DFT results

We ran r²SCAN-D4//PBE0-D3(BJ) on the gas-phase reaction ZrCp2Me2 + NH3 → ZrCpMe2(NH2) + CpH (remark: not checked against measurements) and found that its ΔH_298K for the reaction is 104.5 kJ/mol.

When Y2Al in Pnma (r2SCAN structure, axes b < a < c) is calculated with r²SCAN + Boltzmann transport with a constant mean free path (remark: this method missed its lab check; the bands' parts of the mean Hall coefficient nearly cancel, so unequal scattering could change even its sign), the low-field ordinary Hall constant at 295 K for a field applied along the a direction (positive if hole-like) is 1.02 ×10⁻¹⁰ m³/C, the ordinary R_H at 295 K (H ∥ b, low-field limit, negative if electron-like) is 4.62 ×10⁻¹⁰ m³/C, the ordinary weak-field Hall coefficient at 295 K with the field along the c axis (negative for electron-like carriers) is -11.5 ×10⁻¹⁰ m³/C and the orientationally averaged weak-field ordinary Hall coefficient at 295 K is -1.94 ×10⁻¹⁰ m³/C.